According to HSE06+D3, rhombohedral SiCl3 (R-3, #148) has a theoretical minimum vertical band gap of 6.588 eV.

At the r2SCAN+rVV10 level, ZrSe2Br2 (C2/m) (-3.6% biaxial strain in the (001) plane) shows a theoretical minimum vertical band gap of 1.573 eV.

According to MVS, MgCd2Hg2Te5 (R3m) (-1% biaxial strain in the (0001) plane) has a theoretical minimum vertical band gap of 1.706 eV.

According to HSE06, NaTlS (P3m1) has a theoretical minimum vertical band gap of 2.252 eV.

According to r2SCAN, MgZn5Se6 (P3m1) (on the lattice of MgZn5S6) has a theoretical minimum vertical band gap of 2.611 eV.

According to GW (G0W0 from r2SCAN), tetragonal Na4Be4AsP3 (I4mm, #107) (at 3 GPa) has a theoretical minimum vertical band gap of 2.621 eV.

According to LDA, MgLi2SiTe4 (I-42m) (+2% uniaxial strain along [100]) has a theoretical minimum vertical band gap of 1.539 eV.

At the LDA level, hexagonal Li3P (P63/mmc) (at 12 GPa) (remark: doubtful: the gap is so narrow that the bands may be crossed or inverted) shows a theoretical minimum vertical band gap of 1.750 eV.